Q: What does harmonic transition-state theory on RPBE//rev-vdW-DF2 give for the reaction Ru(CH3)Cp(CO)2* → Ru(CH3)(CO)2* + (Cp)* on Ru(0001) (remark: a ligand is bound by another atom than usual; it probably has a faster way to split; DFT didn't follow the whole path)?
A: The log10 of the site-normalized backward rate constant in s⁻¹ at unit coverages, 300 °C is -2.1.

Task: estimate the harmonic transition-state theory on RPBE//rev-vdW-DF2 result for the reaction Ir(MeCp)(chd)* + O* → Ir(cyclo[CH2CHCHCHCHCH])(MeCp)* + OH* on Ir(111) (chd: 1,3-cyclohexadiene) (remark: an adsorbate's ring lies on the surface, and has nearly left its metal).
Answer: log10 of the site-normalized backward rate constant in s⁻¹ at unit coverages, 300 °C 0.0

Q: What does harmonic transition-state theory on optB88-vdW//rev-vdW-DF2 give for the reaction HCOOH* → CHOH* + O* on Rh(111) precovered with 3.0 PF3 per nm² (1.01 nm² cell) (remark: the same calculation in rev-vdW-DF2 missed its lab check on clean surfaces' barriers; an adsorbed state may be short-lived; the barrier may be too high, as the path starts above the reactants' lowest state)?
A: The log10 of the site-normalized backward rate constant in s⁻¹ at unit coverages, 300 °C is 6.1.

Task: estimate the harmonic transition-state theory on optB88-vdW//rev-vdW-DF2 result for the NiSi(010) surface step SiI3(ad) → SiI2(ad) + I(ad) (Ni/Si-terminated, cell edges b < a < c) (remark: the same calculation in rev-vdW-DF2 missed its lab check on barriers).
Answer: log10 of the site-normalized backward rate constant in s⁻¹ at unit coverages, 300 °C 5.3